Pd2As in Cmc21 / HSE06 + spin-orbit coupling / equilibrium electron-hole pair density of the undoped crystal at 300 K: 1.1e+21 cm^-3 / equilibrium electron-hole pair density of the undoped crystal at 600 K: 1.2e+21 cm^-3 / equilibrium electron-hole pair density of the undoped crystal at 900 K: 1.3e+21 cm^-3